formula, case, theory, remark, result
(110)Si/SiO2 structure, Si atom (bonded to 1 O at 1.87 Å and 3 Si at 2.34 to 2.38 Å; 2.5 Å from the defect's centre; 0.8 Å into the Si from the interface) at interstitial H (charge +1; 1.2 Å into the amorphous SiO2 from the interface) in a stack, PBEsol ΔSCF on HSE06 geometries, atoms' shifts narrowly missed their lab check; one small model of the interface; the frozen core made Si's shifts 12% too large in test molecules, "ΔBE(Si 2p) vs. the interior mean of defect-free Si 1.43 eV; Si 2p ΔBE (initial-state part, ref. mean BE inside the Si without the defect) 1.31 eV; screening contribution to the Si 2p binding-energy shift with respect to the average inside the silicon without the defect 0.12 eV"
Si, "Bi substitutional neighboring a N substitutional, charge 0, atom: Si with 1 N at 1.84 Å and 3 Si at 2.34 to 2.44 Å, 1.8 Å from the defect", HSE06 ΔSCF on r²SCAN geometries, such values missed their lab check; one k-point can split like atoms by about 0.3 eV; the frozen core may make Si's shifts 10 to 20% too large, binding-energy shift of the Si 2p photoemission peak from its position in the defect-free material 0.97 eV
atomistic model 4 of SiO2 on the basal planes of 4H-SiC, Si atom (bonded to 4 C at 1.88 to 1.98 Å; 0.7 Å into the 4H-SiC from the interface at the Si face (0001) of 4H-SiC) in a stack, r²SCAN ΔSCF on HSE06 geometries, atoms' shifts narrowly missed their lab check; one small model of the interface; the frozen core made Si's shifts 12% too large in test molecules, silicon 2p binding energy minus its average over the interior of the 4H-SiC 0.03 eV